Simulation summary

| formula | symmetry | theory | result |
|---|---|---|---|
| CsAcTa2O7 | P4/mmm | DFT-r2SCAN | electron mass m* in the basal (ab) plane 0.38 m_e |
| C2EuO6Tl | C2/c, #15 | DFT-r2SCAN | me* along b 8.8 m_e; electron effective mass me* at 3° from a 9.4 m_e; electron effective mass at 3° from the normal to the ab plane 36 m_e |
| K2FeGeTe4 | I-42m | r2SCAN+rVV10 | electron mass m* in the basal (ab) plane 0.35 m_e; electron effective mass me* along the c direction 0.51 m_e |
| KIn2CrCl6 | P21/c | r2SCAN+U+rVV10 | electron effective mass at 4° from the normal to the ab plane 3.6 m_e; me* along b 4.2 m_e; electron effective mass me* at 4° from a 5.1 m_e |
| AgF5LiPd | C2/c, #15 | DFT-r2SCAN | me* along b 6.5 m_e; electron effective mass me* at 2° from a 8.7 m_e |
| Na4CrO5 | I4 | DFT-r2SCAN | electron mass m* in the basal (ab) plane 18 m_e |
| ClH2NpO2 | P21/m, #11 | DFT-r2SCAN | me* along b 33 m_e; me* (⊥ bc) 36 m_e |
| CdN3O6Tl | R3, #146 | DFT-r2SCAN | electron mass m* in the basal (ab) plane 3.1 m_e; electron effective mass me* along the c direction 4.0 m_e |
| AgBaO9P3 | P212121, #19 | DFT-r2SCAN | electron effective mass along a 0.53 m_e; electron effective mass me* along the c direction 0.57 m_e; me* along b 0.57 m_e |
| GaInS4Zn | I-4, #82 | DFT-r2SCAN | electron mass m* in the basal (ab) plane 0.23 m_e; electron effective mass me* along the c direction 0.29 m_e |
| KAcCu2H6 | C2/c | DFT-r2SCAN | effective electron mass at 8° to the c direction 0.46 m_e; electron eff. mass (8° off the (100) normal) 0.59 m_e; me* along b 0.94 m_e |
| HMnO5P | P-1, #2 | r2SCAN+U | electron effective mass me* along the c direction 0.60 m_e; me* at 21° from [1−10] 42 m_e |
| C6H2K2N2O4 | Pnma, #62 | r2SCAN+rVV10 | electron effective mass me* along the c direction 1.8 m_e; electron effective mass along a 2.0 m_e; me* along b 2.7 m_e |
| rubidium iron pyrophosphate | P21/c, #14 | r2SCAN+U | me* at 3° from [101] 28 m_e |
| O7SnSrTa2 | I-4m2, #119 | DFT-r2SCAN | electron mass m* in the basal (ab) plane 0.31 m_e |
| MnCr2NbO8 | Cmmm | r2SCAN+U | electron effective mass me* along the c direction 0.85 m_e; me* along b 48 m_e |
| Co2GaO7Sr2Y | Ima2, #46 | r2SCAN+U | electron effective mass me* along the c direction 0.56 m_e; me* along b 0.58 m_e; electron effective mass along a 1.6 m_e |
| AlBa3ClSe4 | Pnma, #62 | r2SCAN+rVV10 | me* along b 0.86 m_e; electron effective mass along a 0.88 m_e; electron effective mass me* along the c direction 1.1 m_e |
| BrClCu4I2 | I-42m, #121 | DFT-r2SCAN | electron mass m* in the basal (ab) plane 0.24 m_e; electron effective mass me* along the c direction 0.22 m_e |
| Fr2LiPS4 | Fddd, #70 | r2SCAN+rVV10 | me* along b 0.70 m_e; electron effective mass along a 0.88 m_e; electron effective mass me* along the c direction 1.5 m_e |
| barium lanthanum indate | Pca21, #29 | DFT-r2SCAN | me* along b 0.41 m_e; electron effective mass me* along the c direction 0.45 m_e; electron effective mass along a 0.73 m_e |
| AlGeS3Tl | P21/m, #11 | DFT-r2SCAN | me* along b 0.31 m_e; effective mass of electrons along the ab-plane normal 0.87 m_e; electron effective mass along a 0.92 m_e |
| CsHgNaSe2 | Cmme, #67 | r2SCAN+rVV10 | me* along b 0.27 m_e; electron effective mass me* along the c direction 0.44 m_e; electron effective mass along a 0.59 m_e |
| S4SrTaTl | P21/m, #11 | r2SCAN+rVV10 | me* along b 0.63 m_e; me* at 18° from [10−1] 1.0 m_e; me* at 5° from [101] 4.9 m_e |